{"compound": "PdAl", "space_group": "R3̄m, #166", "method": "LAK", "density of states within about 0.4 eV of the Fermi level [states/eV per atom]": 0.308}
{"compound": "TiNbO4", "space_group": "I-4m2", "system": "+2% uniaxial strain along [001]", "method": "r2SCAN", "volume [Å³/atom]": 12.5}
{"compound": "TiNb₅", "space_group": "P6̄m2, #187", "method": "r2SCAN", "density of states within about 0.4 eV of the Fermi level [states/eV per atom]": 1.090, "highest zone-centre vibration of the computed cell [cm⁻¹]": 274.7}
{"compound": "TiMo5AlAg", "space_group": "Pmm2", "method": "PET-MAD-S 1.6 (machine-learned potential)", "shear modulus (Hill average) [GPa]": 113.5, "Young's modulus (Hill average) [GPa]": 280.7, "Poisson's ratio (Hill average)": 0.237, "longitudinal speed of sound in a polycrystal [km/s]": 6.086, "transverse speed of sound in a polycrystal [km/s]": 3.574, "elastic Debye temperature [K]": 473.3}
{"compound": "TiTaW₂", "space_group": "Pmmm, #47", "method": "r2SCAN+SOC", "volume [Å³/atom]": 16.4}
{"compound": "ordered Hf₃Te₁.₅Se₀.₅", "space_group": "Amm2, #38", "method": "LDA", "density of states within about 0.4 eV of the Fermi level [states/eV per atom]": 0.547}
{"compound": "Ti₂PtPdGa₂", "space_group": "P6̄m2, #187", "system": "at 4 GPa", "method": "PET-MAD-S 1.6 (machine-learned potential)", "volume [Å³/atom]": 14.7}
{"compound": "ordered InSe₀.₇₅S₀.₂₅", "space_group": "R3m, #160", "system": "-0.5% uniaxial strain along [11-20]", "method": "rVV10", "remark": "without LO-TO splitting", "top optical phonon [cm-1]": 247}
{"compound": "Pd₃In", "space_group": "Pm3̄m, #221", "system": "+1% uniaxial strain along [001]", "method": "HSE06", "volume [Å³/atom]": 16.1}
{"compound": "Ag₂ZnGeTe₄", "space_group": "I4̄, #82", "method": "PET-OMAD-S (machine-learned potential)", "elastic constant C44 [GPa]": 22.53, "Poisson's ratio (Hill average)": 0.343, "longitudinal speed of sound in a polycrystal [km/s]": 3.373, "transverse speed of sound in a polycrystal [km/s]": 1.650, "elastic Debye temperature [K]": 178.0}
{"compound": "AlB2-type ZrB2", "space_group": "P6/mmm", "system": "-2.4% uniaxial strain along [1-100]", "method": "LDA", "lowest optical phonon at the zone centre (negative if imaginary) [cm⁻¹]": 460.8}
{"compound": "V2Zn2C", "space_group": "R-3m", "method": "PET-OMat-S (machine-learned potential)", "lowest optical phonon at the zone centre (negative if imaginary) [cm⁻¹]": 79.46}